Simulation summary

We ran r2SCAN+rVV10 shifted to the HSE06 gap on NaCaRuCl6 (space group P-31c) and found that its refractive index at long wavelengths is 1.86, its electronic permittivity is 3.45, its refractive index at 589 nm is 1.97, its birefringence at long wavelengths is 0.009, its birefringence at 589 nm is 0.035 and its onset of direct absorption at 1 per μm is 2.21 eV.